{"compound": "CaAu8Al4", "space_group": "C2/m, no. 12", "system": "neutral vacancy on the Al sublattice, 26-atom host supercell", "method": "GGA-PBEsol", "density of states within about 0.4 eV of the Fermi level [states/eV per atom]": 0.349}
{"compound": "La4PtSeS2", "space_group": "P2/m", "system": "N substituting for S (site 1 of 2), 1 in 8", "method": "vdW-DF-C09", "density of states within about 0.4 eV of the Fermi level [states/eV per atom]": 0.655}
{"compound": "Zr4InN2", "space_group": "Cmcm, no. 63", "method": "r2SCAN+D3(BJ)-ATM", "density of states within about 0.4 eV of the Fermi level [states/eV per atom]": 0.366}
{"compound": "Ta4Cr7Mo", "space_group": "P2/m, no. 10", "system": "widely separated impurity pair", "method": "GGA-PBEsol", "density of states within about 0.4 eV of the Fermi level [states/eV per atom]": 1.055, "interaction energy of the pair (negative for attraction) [eV]": -0.009}